Calculations on orthorhombic Zn₂NiSc (#63) with r2SCAN meta-GGA yield a small-sphere absorption in water over the 400–700 nm range of 16 μm²/μm³ and a small-sphere absorption in water over the 700–1350 nm range of 5.7 μm²/μm³.

Calculations on La2PdPtGe4 (Amm2) with r2SCAN meta-GGA yield a small-sphere absorption in water over the 400–700 nm range of 17 μm²/μm³ and a small-sphere absorption in water over the 700–1350 nm range of 6.6 μm²/μm³.

With r2SCAN meta-GGA, we obtain for Ti4ZnInC2 (P-6m2) a small-sphere absorption in water over the 400–700 nm range of 14 μm²/μm³ and a small-sphere absorption in water over the 700–1350 nm range of 6.8 μm²/μm³.

With r2SCAN meta-GGA, we obtain for orthorhombic ZnNi₁₂B₅ (#71) a small-sphere absorption in water over the 400–700 nm range of 17 μm²/μm³ and a small-sphere absorption in water over the 700–1350 nm range of 4.2 μm²/μm³.